Calculated properties

LAK predicts that Cs3RbS2 in P-4m2 (at 0.5 GPa) has a volume of 43 Å³/atom.
r2SCAN+SOC gives LuScAu2O6 in P2/m (+3% biaxial strain in the (100) plane) a volume of 14 Å³/atom.
DFT (LDA) gives intermetallic CaLaAgCu in #216 a volume of 23 Å³/atom.
DFT-PBEsol gives NdCoSi3 in I4mm a volume of 16 Å³/atom.
DFT-PBEsol gives the indium aluminum phosphide In3Al4P7 in #160 (+3.6% axial strain in the [1-100] direction) a lowest optical phonon at the zone centre (negative if imaginary) of 36.16 cm⁻¹, a mean electronic relative permittivity of 9.450 and a long-wavelength refractive index (mean over directions) of 3.074.
HSE03 gives Cu2AgZn in P4/mmm a density of states within about 0.2 eV of the Fermi level of 0.255 states/eV per atom.
DFT (LDA) predicts that intermetallic Ag4Al in #65 has a density of states within about 0.2 eV of the Fermi level of 0.293 states/eV per atom.
DFT-r2SCAN gives InGa3SbAs3 in Amm2 a volume of 26 Å³/atom.
DFT-r2SCAN gives chalcopyrite magnesium silicon arsenide (+3% (001) biaxial strain) a volume of 24 Å³/atom.
TM gives the molybdenum aluminum carbide MoAlC in #129 a formation energy of 0.1 eV/atom.
DFT (LDA) predicts that intermetallic Ir2CoNi in #12 has a density of states within about 0.2 eV of the Fermi level of 1.521 states/eV per atom, a mean Fermi velocity of 3.035 10⁵ m/s, a spin polarisation near the Fermi level of -11.12 % and a largest spin moment on one atom of 1.374 μB.
DFT-PBEsol predicts that Sc4InN2S in #187 (cell parameters taken from Sc4InC2S) has a density of states within about 0.2 eV of the Fermi level of 0.482 states/eV per atom.
DFT-r2SCAN predicts that Ca3MgTe4 in P-43m (remark: doubtful) has a hole mass (harmonic mean over directions) of 4.839 m_e.
DFT-HSE06 gives WO3 in P21/c (remark: doubtful) a theoretical smallest direct gap of 2.999 eV. Measurements on WO3 (monoclinic, P21/c) find a band gap of 2.8 eV.
SCAN+rVV10 predicts that Si3Ge2Sn in P3m1 (-1.6% uniaxial strain along [0001]) has an energy relative to the unstrained cell of 2.901 meV/atom and a uniaxial stress, positive in tension of -2.595 GPa.
PBEsol+DMFT gives intermetallic Ni5Sn in #65 a largest lasting moment of a d shell in the paramagnet of 0.192 μB, a largest instantaneous moment of a d shell of 1.014 μB and a mass enhancement of the quasiparticles of 1.816.